Computed values

crystal, symmetry, case, functional, result
trigonal PtSeTe(11-20) surface, P3m1, 9.8-Å-thick slab, DFT-PBE, work function 4.96 eV
orthorhombic SnHfO4(100) surface, Cmmm, 10.2-Å-thick slab, DFT-r2SCAN, ionisation energy 7.53 eV
CsCl-type CdSr(110) surface, -, 16.9-Å-thick slab, DFT-PBEsol, surface energy σ 0.60 J m⁻²
trigonal HfSiC2, P3m1, "N at the C position (N_C) (next to 1 Si), site fraction 1/16", PET-OMat-S (machine-learned potential), substitution energy E_sub -2.80 eV